Within DFT-PBE, a (010) slab of MoSi6W2 [Fmmm] (11.8 Å thin film) is found to have an average nearest-neighbor distance of 2.566 Å, an extent of the slab's atomic coordinates along the surface normal of 10.32 Å and a min. internuclear distance of 2.526 Å.

Within DFT-PBEsol, the (010) surface of In2O3 [Pbcn] (11.1 Å film) is found to have an average nearest-neighbor distance of 2.117 Å, an extent of the slab's atomic coordinates along the surface normal of 10.55 Å and a min. internuclear distance of 2.022 Å.

A (100) slab of HfMoN2 [Pnnm] (5.0 Å thin film) was studied in DFT-PBEsol, where its average nearest-neighbor distance equals 2.100 Å, its extent of the slab's atomic coordinates along the surface normal equals 3.733 Å and its min. internuclear distance equals 2.072 Å.

Within DFT-PBEsol, a (010) film of NiSi (about 10 Å thick, with Pt for the outermost Ni) is found to have an average nearest-neighbor distance of 2.326 Å, a distance between the outermost atomic planes of 8.343 Å and a nearest-neighbor distance between a substituted site and the rest of the film of 2.341 Å.